Calculated properties

compound; system; method; on-site force constant of Pt along the softest direction [eV/Å²]; intermediate principal value of the onsite force-constant tensor Φ_ii of the platinum atom [eV/Å²]; largest eigenvalue of the on-site force-constant matrix of Pt [eV/Å²]
zinc monoxide; platinum on the zinc site, q = -1, S = 1/2, Pt displaced from the lattice site; DFT-r2SCAN; 6.8; 8.4; 21.1